- amorphous 2:1:3 indium-gallium-zinc oxide, Zn atom (bonded to 4 O at 1.95 to 2.06 Å) (the lower in coupling of 2 such), defect-free, quenched sample 1: r2SCAN with semicore states (remark: such values missed their lab check; a learned potential made the glass) quadrupole coupling C_Q of ⁶⁷Zn 16.6 MHz
- amorphous indium zinc oxide with an atomic In:Zn ratio of 1:1, Zn atom (bonded to 4 O; to 5 O without the defect; 2.28 Å from the defect) at interstitial H (charge +1; as a hydroxyl; nearest metals Zn at 2.3 Å, Zn at 2.5 Å, In at 2.6 Å, Zn at 2.9 Å and In at 2.9 Å): r2SCAN meta-GGA (remark: such values missed their lab check; a learned potential made the glass) quadrupole coupling C_Q of ⁶⁷Zn -15.4 MHz, field-gradient asymmetry η 0.75
- amorphous InGaZnO4 of low density (5.24 g/cm³), Zn atom (bonded to 5 O at 1.96 to 2.22 Å), defect-free, quenched sample 3: r2SCAN with semicore states (remark: such values missed their lab check; a learned potential made the glass) quadrupole coupling C_Q of ⁶⁷Zn 25.3 MHz
- amorphous indium zinc oxide with an atomic In:Zn ratio of 1:3, Zn atom (bonded to 4 O at 1.98 to 2.11 Å), defect-free, quenched sample 1: r2SCAN meta-GGA (remark: such values missed their lab check; a learned potential made the glass) quadrupole coupling C_Q of ⁶⁷Zn -20.6 MHz, field-gradient asymmetry η 0.78
- amorphous 3:1:2 indium-gallium-zinc oxide, Zn atom (bonded to 4 O; 3.97 Å from the defect) at interstitial H (charge -1; as a hydroxyl; nearest metals Zn at 2.2 Å, In at 2.5 Å, In at 2.7 Å, Ga at 3.3 Å and Ga at 3.3 Å): HSE06 on r2SCAN geometries (remark: such values missed their lab check; a learned potential made the glass; the structure isn't a minimum in HSE06; it may ionize in a larger cell; metals trap two of the electrons, and in HSE06 such forms are almost never as stable as charge +1; includes a lasting rearrangement of the glass) quadrupole coupling C_Q of ⁶⁷Zn 23.0 MHz
- amorphous gallium zinc oxide with an atomic Ga:Zn ratio of 1:5, Zn atom (bonded to 4 O; 3.34 Å from the defect) at interstitial H (charge -1; as H on metal; nearest metals Zn at 1.6 Å, Zn at 1.8 Å, Zn at 1.9 Å, Zn at 3.3 Å and Zn at 3.4 Å): LAK on r2SCAN geometries (remark: such values missed their lab check; a learned potential made the glass; usually not the lowest form at this charge) quadrupole coupling C_Q of ⁶⁷Zn 26.7 MHz
- amorphous In-Ga-Zn oxide (In:Ga:Zn = 5:1:3), Zn atom (bonded to 4 O; to 5 O without the defect; 2.05 Å from the defect) at an O vacancy (charge +2; the missing O was bonded to 2 In and 1 Zn; nearest metals Zn at 2.0 Å, In at 2.4 Å, In at 2.5 Å, In at 3.4 Å and In at 3.5 Å): HSE06 on r2SCAN geometries (remark: such values missed their lab check; a learned potential made the glass) quadrupole coupling C_Q of ⁶⁷Zn -19.8 MHz
- amorphous 4:2:3 indium-gallium-zinc oxide, Zn atom (bonded to 4 O; 3.10 Å from the defect) at an O vacancy holding one H (charge +1; as H on metal; the missing O was bonded to 3 In; nearest metals In at 2.0 Å, In at 2.2 Å, In at 2.2 Å, Ga at 3.0 Å and Zn at 3.1 Å): r2SCAN meta-GGA (remark: such values missed their lab check; a learned potential made the glass) quadrupole coupling C_Q of ⁶⁷Zn 21.2 MHz, field-gradient asymmetry η 0.43
- amorphous In-Ga-Zn oxide (In:Ga:Zn = 1:3:6), Zn atom (bonded to 4 O at 1.94 to 2.05 Å), defect-free, quenched sample 4: r2SCAN meta-GGA (remark: such values missed their lab check; a learned potential made the glass) quadrupole coupling C_Q of ⁶⁷Zn 17.2 MHz, field-gradient asymmetry η 0.55
- amorphous gallium zinc oxide with an atomic Ga:Zn ratio of 1:2, Zn atom (bonded to 4 O; 2.48 Å from the defect) at interstitial H (charge +1; as a hydroxyl; nearest metals Zn at 2.5 Å, Zn at 2.7 Å, Zn at 2.8 Å, Ga at 2.8 Å and Ga at 3.1 Å): LAK on r2SCAN geometries (remark: such values missed their lab check; a learned potential made the glass; includes a lasting rearrangement of the glass) quadrupole coupling C_Q of ⁶⁷Zn 16.2 MHz
- amorphous gallium zinc oxide with an atomic Ga:Zn ratio of 2:1, Zn atom (bonded to 4 O; 2.91 Å from the defect) at interstitial H (charge -1; as a hydroxyl; nearest metals Ga at 2.5 Å, Ga at 2.5 Å, Zn at 2.9 Å, Ga at 3.0 Å and Ga at 3.2 Å): HSE06 on r2SCAN geometries (remark: such values missed their lab check; a learned potential made the glass; metals trap two of the electrons, and in HSE06 such forms are almost never as stable as charge +1; includes a lasting rearrangement of the glass) quadrupole coupling C_Q of ⁶⁷Zn -36.9 MHz
- amorphous 5:1:6 indium-gallium-zinc oxide, Zn atom (bonded to 3 O and 1 H; to 4 O without the defect; 1.72 Å from the defect) at an O vacancy holding two H (charge 0; as two H on metals; the missing O was bonded to 1 In, 1 Ga and 1 Zn; nearest metals Zn at 1.9 Å, Ga at 1.9 Å, In at 2.3 Å, Zn at 3.4 Å and Zn at 3.5 Å): LAK on r2SCAN geometries (remark: such values missed their lab check; a learned potential made the glass) quadrupole coupling C_Q of ⁶⁷Zn -24.7 MHz
- amorphous In-Ga-Zn oxide (In:Ga:Zn = 4:1:1), Zn atom (bonded to 4 O at 1.96 to 2.08 Å), defect-free, quenched sample 3: r2SCAN meta-GGA (remark: such values missed their lab check; a learned potential made the glass; the sign means little, as η is near 1) quadrupole coupling C_Q of ⁶⁷Zn 12.8 MHz, field-gradient asymmetry η 0.94
- amorphous 1:1:4 indium-gallium-zinc oxide, Zn atom (bonded to 5 O; to 4 O without the defect; 2.98 Å from the defect) at interstitial H (charge -1; as a hydroxyl; nearest metals Ga at 2.4 Å, Zn at 2.5 Å, Zn at 2.6 Å, Ga at 2.8 Å and Ga at 3.0 Å): LAK on r2SCAN geometries (remark: such values missed their lab check; a learned potential made the glass; it may ionize in a larger cell; metals trap two of the electrons, and in HSE06 such forms are almost never as stable as charge +1) quadrupole coupling C_Q of ⁶⁷Zn -24.9 MHz
- amorphous 3:1:1 indium-gallium-zinc oxide, Zn atom (bonded to 4 O; 3.29 Å from the defect) at an O vacancy (charge 0; the missing O was bonded to 1 In and 3 Zn; nearest metals In at 1.2 Å, Zn at 2.0 Å, Zn at 2.4 Å, Zn at 2.8 Å and Zn at 3.3 Å): LAK on r2SCAN geometries (remark: such values missed their lab check; a learned potential made the glass) quadrupole coupling C_Q of ⁶⁷Zn -18.1 MHz
- amorphous In-Zn oxide (In:Zn = 1:2), Zn atom (bonded to 5 O; 3.65 Å from the defect) at an O vacancy (charge 0; the missing O was bonded to 2 In and 2 Zn; nearest metals Zn at 1.7 Å, In at 1.8 Å, In at 2.1 Å, Zn at 2.9 Å and Zn at 3.5 Å): LAK on r2SCAN geometries (remark: such values missed their lab check; a learned potential made the glass; it may ionize in a larger cell) quadrupole coupling C_Q of ⁶⁷Zn -16.4 MHz
- amorphous 1:3:2 indium-gallium-zinc oxide, Zn atom (bonded to 3 O; to 5 O without the defect; 2.36 Å from the defect) at an O vacancy holding two H (charge +2; as one H on metal and a hydroxyl; the missing O was bonded to 1 Ga and 3 Zn; nearest metals Ga at 1.7 Å, Zn at 2.1 Å, Zn at 2.2 Å, Zn at 2.7 Å and Ga at 3.0 Å): r2SCAN meta-GGA (remark: such values missed their lab check; a learned potential made the glass; includes a lasting rearrangement of the glass) quadrupole coupling C_Q of ⁶⁷Zn 43.1 MHz, field-gradient asymmetry η 0.85
- amorphous 2:1:1 indium-gallium-zinc oxide, Zn atom (bonded to 4 O; 3.88 Å from the defect) at interstitial H (charge -1; as H on metal; nearest metals Zn at 1.6 Å, Ga at 1.8 Å, In at 3.0 Å, In at 3.2 Å and Zn at 3.3 Å): HSE06 on r2SCAN geometries (remark: such values missed their lab check; a learned potential made the glass; usually not the lowest form at this charge) quadrupole coupling C_Q of ⁶⁷Zn -15.8 MHz
- amorphous 1:1:2 indium-gallium-zinc oxide, Zn atom (bonded to 4 O at 1.95 to 2.03 Å), defect-free, quenched sample 5: HSE06 on r2SCAN geometries (remark: such values missed their lab check; a learned potential made the glass; the sign means little, as η is near 1) quadrupole coupling C_Q of ⁶⁷Zn 8.5 MHz
- amorphous 2:1:2 indium-gallium-zinc oxide, Zn atom (bonded to 4 O at 1.95 to 2.12 Å), defect-free, quenched sample 4: r2SCAN with semicore states (remark: such values missed their lab check; a learned potential made the glass) quadrupole coupling C_Q of ⁶⁷Zn 22.0 MHz
- amorphous gallium zinc oxide with an atomic Ga:Zn ratio of 1:1, Zn atom (with a share of the trapped electrons; neighbours O at 2.02, 2.03 and 2.47 Å; nearest metal Zn at 2.41 Å; 2.78 Å from the defect) at interstitial H (charge -1; as a hydroxyl; nearest metals Ga at 2.5 Å, Ga at 2.5 Å, Zn at 2.5 Å, Zn at 2.6 Å and Zn at 2.8 Å): r2SCAN meta-GGA (remark: such values missed their lab check; a learned potential made the glass; metals trap two of the electrons, and in HSE06 such forms are almost never as stable as charge +1; the sign means little, as η is near 1) quadrupole coupling C_Q of ⁶⁷Zn -32.2 MHz, field-gradient asymmetry η 0.94
- amorphous In-Ga-Zn oxide (In:Ga:Zn = 1:4:1), Zn atom (bonded to 5 O; 3.76 Å from the defect) at interstitial H (charge +1; as a hydroxyl; nearest metals Ga at 2.5 Å, In at 2.7 Å, Ga at 2.8 Å, In at 3.1 Å and Ga at 3.2 Å): HSE06 on r2SCAN geometries (remark: such values missed their lab check; a learned potential made the glass; the sign means little, as η is near 1) quadrupole coupling C_Q of ⁶⁷Zn -26.6 MHz